Computed values

1. delafossite CuAlO2 [R-3m], Cd substitutional on Al, substitution level 1/7: GGA-PBE total magnetic moment per cell 1 μB, largest atomic spin magnetic moment 0.121 μB
2. 3R-NbS2 [R3m]: LDA mean density of states in a window of roughly ±0.2 eV centred on EF 0.856 states/eV per atom, average vF 2.554 10⁵ m/s
3. Heusler TiAlCo2 [Fm-3m]: rSCAN (remark: doubtful: it includes the strain energy of another functional's geometry) formation energy referenced to the Pm-3m phases of TiCo and AlCo -206.6 meV atom⁻¹
4. L10 CuNi [P4/mmm]: MACE-MPA-0 (machine-learned potential) average volume per atom 11.5 Å^3/atom
5. C [I4_1/amd], substitutional Ga atom, -1% (001) epitaxial strain, dopant fraction 1/32: GGA-PBEsol unit-cell parameter a 2.490 Å, c 3.669 Å, average bond length at the dopant site (4 nearest neighbors) 1.792 Å, relative change in volume per atom 2.875 %
6. Sn2Cu5Te7 [C2], In substitutional on Cu (site 2 of 3), 20% In doping: GGA-PBEsol mean density of states in a window of roughly ±0.4 eV centred on EF 0.321 states/eV per atom
7. Cd2HfZrO6 [R3], neutral Zr-on-Cd antisite defect (site 2 of 2), 30-atom supercell: GGA-PBE computed largest eigenvalue gap in the neighborhood of the Fermi level 1.587 eV, computed HOMO-LUMO energy gap ΔEHL 0.025 eV
8. Ti2CSi [Pmn2_1], (100)-oriented surface, 4.5 Å thin film: r2SCAN+rVV10 mean density of states in a window of roughly ±0.2 eV centred on EF 0.666 states/eV per atom
9. KAlMo2O8 [P-3m1]: MS2 (remark: doubtful: it includes the strain energy of another functional's geometry) formation energy from the elements -2.37 eV per atom
10. Zn5Se2Te3 [Cm], neutral Te-on-Se antisite (site 1 of 2), 30-atom cell, from the pure elements: SevenNet-0+D3(BJ) (machine-learned potential) E_f 0.52 eV
11. Ta2VC3 [C2/m], Pb substituting for Ta, 1 in 10: r²SCAN mean density of states in a window of roughly ±0.4 eV centred on EF 0.368 states/eV per atom
12. InGaAlAs3 [Imm2], (100) surface, 4.1 Å film: GGA-PBE ionization energy 5.01 eV
13. MgCd2S3 [Pmn21], (100) surface, 4.1 Å film: HSE06@PBE computed electronic band gap 3.50 eV
14. Si3C5 [P-43m]: GFN1-xTB (tight binding) bulk modulus B0 252 GPa
15. TiSi, (010) thin film, roughly 8 angstroms thick: GGA-PBEsol unit-cell parameter a 3.615 Å, length of lattice vector b 3.783 Å, average nearest-neighbor distance ⟨dNN⟩ 2.617 Å, thickness between the outermost atoms 6.160 Å
16. Hf6AgBi2 [P-62m]: WC computed electronic band gap 0.00 eV